At the DFT-PBE level, the (100) surface of HfTiO4 (space group P21) (9.9 Å film) shows a surface energy σ of 1.22 J/m².

At the DFT-PBEsol level, the (112̄0) face of lanthanum lutetium oxide (LaLuO₃) (space group P3m1, no. 156) (7.5 Å film) (remark: doubtful: it includes the strain energy of another functional's geometry) shows a surface energy σ of 1.06 J/m².

According to PBE+D3, the (0 1 0) face of ordered Sr₀.₂₅Ca₀.₇₅O (space group C2/m, no. 12) (3.4 Å film) (remark: doubtful: it includes the strain energy of another functional's geometry) has a surface energy σ of 1.32 J/m².

According to r²SCAN+SOC, the (100) surface of LaBC (space group I4mm) (6.0 Å film) (remark: doubtful: it includes the strain energy of another functional's geometry) has a surface energy σ of 1.30 J/m².

At the MACE-MPA-0 (machine-learned potential) level, the (0 0 1) face of FeSi-type chromium monosilicide (9.1 Å film) shows a surface energy σ of 2.08 J/m².

According to DFT-PBE, the (0 1 0) face of titanium orthosilicate (TiSiO₄) (space group Cmmm, no. 65) (9.5 Å film) has a surface energy σ of 1.09 J/m².

According to PW91, the (1 1 1) face of cobalt (Co) (space group Fm3̄m, no. 225) (8.0 Å film) (remark: doubtful: it includes the strain energy of another functional's geometry) has a surface energy σ of 2.02 J/m². In experiments on Co (Fm-3m), the mean surface energy is 1.95 J/m² (solid-vapour, near melting point).

According to WC, the (1 0 1) face of MgTaNbO₆ (magnesium tantalum niobium oxide) (space group P4̄2₁m, no. 113) (8.4 Å film) (remark: doubtful: it includes the strain energy of another functional's geometry) has a surface energy σ of 1.37 J/m².